{"formula": "1T-PtSe₂", "sg": "P-3m1", "case": "(0001)-plane biaxial strain: -1.5%", "xc": "optB88-vdW", "remark": "doubtful: it relaxed to a cell whose proportions differ from the given one's by over 8%", "D(E) averaged from about 0.2 eV below to about 0.2 eV above EF [states/eV per atom]": 0.131, "strain energy [meV/atom]": 4.555, "average in-plane stress (tensile positive) [GPa]": -2.287}
{"formula": "TaSe₂", "case": "freestanding sheet, fixed TaS₂ cell", "xc": "DFT (PBE)", "D(E) averaged from about 0.2 eV below to about 0.2 eV above EF [states/eV per atom]": 0.862}